Compound  Symmetry  Theory  ε_2 at 3 eV excluding the intraband (Drude) term  ε_2 at 5 eV excluding the intraband (Drude) term
NiZnSi  Pnma, no. 62  r2SCAN  17  11